Simulation summary

* NiPd$_3$InBi (P3m1, trigonal), at the lattice parameters of NiCu$_3$InBi: vdW-DF2 mean density of states in a window of roughly ±0.2 eV centred on E$_F$ 0.404 states/eV per atom
* Fe4SnC2Se (P-6m2): r²SCAN mean density of states in a window of roughly ±0.2 eV centred on E$_F$ 0.669 states/eV per atom, spin polarization P close to the Fermi level -31.17 %, max. atomic spin moment m$_s$ 2.727 μ_B